Simulation summary

Within HSE06-D3(BJ)//r²SCAN+rVV10, the reaction O-SiH2(NHtBu)* + H2O → O-SiH2(OH)* + tBuNH2 (co-reactant's ligand exchange; following O-H* + SiH2(NHtBu)2 → O-SiH2(NHtBu)* + tBuNH2; the grafted Si is bonded to one O of the surface) on amorphous SiO₂ with 4.1 OH/nm² (surface supercell of 1.45 nm²) (remark: r2SCAN+rVV10 missed its lab check on barriers; a higher saddle may lie on the way; one patch of a glass that a learned potential made) is found to have an activation energy with respect to the adsorbed reactant of 0.31 eV, an E_TS − E(separated reactants) of -0.16 eV and an overall activation energy, largest rise from any state to a later one, with desorption included of 0.33 eV.

The reaction Si-H* + SiHCl3 → Si-SiHCl2* + HCl on 2×1-reconstructed Si(100) with both atoms of each dimer terminated by one H apiece (supercell area of 1.18 nm²) was studied in r²SCAN+rVV10 (remark: this method missed its lab check on barriers), where its energy barrier with respect to the adsorbed state equals 1.93 eV and its energy of the transition state with respect to the separated reactants equals 1.64 eV.

Within rev-vdW-DF2//r²SCAN+rVV10, the reaction O-H* + Ru(dmpd)2 → O-Ru(dmpd)* + Hdmpd (Ru(dmpd)2 = bis(2,4-dimethylpentadienyl)ruthenium) on OH/NH-covered β-Si₃N₄(0001), with 6.0 OH nm⁻² and 6.0 NH nm⁻² (supercell area of 1.50 nm²) (remark: r2SCAN+rVV10 missed its lab check on barriers; a lower path may exist; the saddle may be that of another motion; the slab has a lower form) is found to have an energy barrier with respect to the adsorbed state of 0.98 eV and an energy of the transition state with respect to the separated reactants of 0.21 eV.

The reaction Cl* + H* → HCl(g) (recombinative desorption) at neighbouring atoms of two dimers in one row (Ge-Cl and Ge-H) on Si₀.₅Ge₀.₅(001)-(2×1) with H background coverage around the reaction site, fully strained to Si (−2.0%) (surface supercell of 2.36 nm²) was studied in rev-vdW-DF2//r²SCAN+rVV10 (remark: r2SCAN+rVV10 missed its lab check on barriers; a state with two lone dangling bonds may have a lower, spin-polarized form; no saddle was found; one random arrangement of the alloy), where its reaction barrier equals 2.27 eV and its overall activation energy, largest rise from any state to a later one, with desorption included equals 2.27 eV.